| formula | system | theory | remark | apparent activation energy relative to the gas-phase reactant [eV] |
|---|---|---|---|---|
| adsorbed HCOOH → adsorbed COOH + adsorbed H on Ru(101̄5) bearing 1.2 adsorbed chd per nm² | 1.69 nm² cell, chd: 1,3-cyclohexadiene | rev-vdW-DF2 | this method missed its lab check on clean surfaces' barriers; any barrier to entering the layer is left out; the saddle is mainly another motion than the bond's breaking | -0.96 |
| reaction Ir(MeCp)(cod)* → Ir(cyclo[C(CH2)CHCHCHCH])(cod)* + H* on Ir(211) precovered with 1.1 (MeCp) per nm² | 1.82 nm² cell, cod: 1,5-cyclooctadiene | optB88-vdW//rev-vdW-DF2 | the same calculation in rev-vdW-DF2 missed its lab check on clean surfaces' barriers | -3.12 |